r2SCAN predicts that CrOs3 (space group P63/mmc) has an average energy of a set of vacancies of 3.01 eV. r2SCAN gives Sr$_2$ZnSi (space group P2$_1$/m, no. 11) an average energy of a set of vacancies of 1.45 eV. r2SCAN predicts that Hf2Fe3Co (space group P63/mmc) has an average energy of a set of vacancies of 2.70 eV. r2SCAN predicts that LaMg$_4$Cu$_2$ (space group P4$_2$/mnm, no. 136) has an average energy of a set of vacancies of 1.28 eV. r2SCAN predicts that SmCoGe (space group Pnma, no. 62) has an average energy of a set of vacancies of 1.59 eV. r2SCAN gives Mn$_3$Al$_5$ (space group P4/mmm, no. 123) an average energy of a set of vacancies of 1.29 eV. r2SCAN gives FeIr (space group Pm-3m, no. 221) an average energy of a set of vacancies of 1.26 eV. r2SCAN gives PrCr2Al20 (space group Fd-3m) an average energy of a set of vacancies of 0.35 eV. r2SCAN gives Fe$_5$Al$_6$ (space group I4/mmm, no. 139) an average energy of a set of vacancies of 1.00 eV. r2SCAN predicts that Fe$_3$Zn$_2$ (space group P-1, no. 2) has an average energy of a set of vacancies of 1.36 eV. r2SCAN predicts that Lu$_2$ReIr$_3$ (space group P6$_3$/mmc, no. 194) has an average energy of a set of vacancies of 2.28 eV. r2SCAN predicts that WTc$_2$Si (space group Fm-3m, no. 225) has an average energy of a set of vacancies of 1.87 eV. r2SCAN gives LuNi2 Laves phase (space group Fd-3m) an average energy of a set of vacancies of 1.41 eV. r2SCAN gives MnCo$_2$Al$_4$ (space group R-3m, no. 166) an average energy of a set of vacancies of 1.67 eV. r2SCAN gives ReMnIr$_6$ (space group P-6m2, no. 187) an average energy of a set of vacancies of 2.02 eV. r2SCAN gives Ni$_5$IrGa$_2$ (space group Pbam, no. 55) an average energy of a set of vacancies of 1.31 eV.